First-principles data

HSE gives ZrCuLuS<sub>4</sub> in No. 74 a calculated least direct gap of 0.76 eV, a calculated band gap with spin-orbit coupling of 0.75 eV and a calculated least direct gap with spin-orbit coupling of 0.75 eV. r²SCAN gives Ni<sub>2</sub>TiScH<sub>6</sub> in No. 38 an interband ε2 (3 eV) of 8.8 and an interband ε2 (5 eV) of 7.6.